Task: estimate the SevenNet-l3i5+D3(BJ) (machine-learned potential) result for HgMg3Te4 (Amm2) (+2% uniaxial strain along [001], other dimensions held).
Answer: energy relative to the unstrained structure 1.749 meV per atom and axial stress under uniaxial loading (tensile positive) 0.825 GPa

Task: estimate the r²SCAN result for ordered AlP0.5As0.25Sb0.25 (R3m, No. 160) (+3% biaxial strain in the (0001) plane, other dimensions held).
Answer: energy relative to the unstrained structure 22.43 meV per atom and ⟨σ∥⟩ (tension positive) 4.862 GPa

Task: estimate the MACE-MPA-0+D3(BJ) (machine-learned potential) result for ordered Cd0.75Zn0.25S0.75Te0.25 (Pm, No. 6) (+1% biaxial strain in the (010) plane, other dimensions held).
Answer: energy relative to the unstrained structure 1.895 meV per atom and ⟨σ∥⟩ (tension positive) 1.140 GPa

Q: What does SevenNet-0 (machine-learned potential) give for Ba3LaO4 (C2/m, No. 12) (-4.5% biaxial strain in the (001) plane, other dimensions held)?
A: The energy relative to the unstrained structure is 46.50 meV per atom and the ⟨σ∥⟩ (tension positive) is -8.790 GPa.

Q: What does r²SCAN give for Ba2Tl2O5 (Ima2) (-2.4% biaxial strain in the (001) plane)?
A: The energy relative to the unstrained structure is 9.655 meV per atom and the ⟨σ∥⟩ (tension positive) is -3.589 GPa.

Q: What does r²SCAN give for BaPdO3 (P6_3mc, No. 186) (+1.2% uniaxial strain along [11-20])?
A: The energy relative to the unstrained structure is 0.706 meV per atom and the axial stress under uniaxial loading (tensile positive) is 1.234 GPa.

Q: What does SevenNet-l3i5 (machine-learned potential) give for SnGe3 (R3m) (+1% biaxial strain in the (0001) plane, other dimensions held)?
A: The energy relative to the unstrained structure is 1.917 meV per atom and the ⟨σ∥⟩ (tension positive) is 1.143 GPa.

Task: estimate the r²SCAN result for zinc-blende BeSe (-0.5% biaxial strain in the (001) plane).
Answer: energy relative to the unstrained structure 0.397 meV per atom and ⟨σ∥⟩ (tension positive) -0.746 GPa